| crystal | space group | theory | avg. Im ε_inter for λ from 800 to 2500 nm |
|---|---|---|---|
| InHf5S8 | C2/m | r2SCAN meta-GGA | 18 |
| ScRuRh2B | P4/mmm | r2SCAN meta-GGA | 24 |
| Rh6Be5As | Cmmm | r2SCAN meta-GGA | 16 |
| LaMg2SnN | P4/mmm | r2SCAN meta-GGA | 12 |
| NiRu3As6P2 | P2/m | r2SCAN meta-GGA | 10 |
| Ti2AsN | R3m | r2SCAN meta-GGA | 42 |
| Y4BSeS2 | I-4m2 | r2SCAN meta-GGA | 12 |
| Zr3Nb2Ge3 | P6_3/mcm | r2SCAN meta-GGA | 30 |
| KIr4O8 | I4/m | r2SCAN meta-GGA | 6.5 |
| La2AuZn4Si3 | P-4m2 | r2SCAN meta-GGA | 32 |
| Zr2Pd9Ag | P4/mmm | r2SCAN meta-GGA | 24 |
| Hf4VIr3 | I4/mmm | r2SCAN meta-GGA | 40 |